| Formula | Symmetry | Case | Theory | Result |
|---|---|---|---|---|
| carborundum (SiC) | P$\bar{6}$m2 | - | r2SCAN | mean density of states in a window of roughly ±0.2 eV centred on E$_{F}$ 0.262 states/eV per atom; average band velocity magnitude at E$_{F}$ 11.40 10⁵ m/s; ΔE relative to the ZB phase 1480 meV per atom |
| LiCd$_{2}$P$_{2}$ | I4/mmm | constrained to the LiCu$_{2}$P$_{2}$ lattice | PBEsol | mean density of states in a window of roughly ±0.2 eV centred on E$_{F}$ 0.383 states/eV per atom; isotropically averaged Drude plasma energy 5.352 eV; Drude ħω_p (ab-plane component) 4.258 eV; intraband plasma frequency ω$_{p}$ (E ∥ c) 7.048 eV; directionally averaged resistivity–mean free path product 12.24 10⁻¹⁶ Ω m²; in-plane ρλ product 17.92 10⁻¹⁶ Ω m² |